{"compound": "gaseous Si(OMe)3(dmae)", "system": "name: (2-dimethylaminoethoxy)trimethoxysilane", "method": "G0W0@ωB97X-D3(BJ)//ωB97X-D3(BJ)", "remark": "not checked against measurements", "binding energy of occupied level 27 (counted from the highest, with levels of like energy grouped) [eV]": 31.7}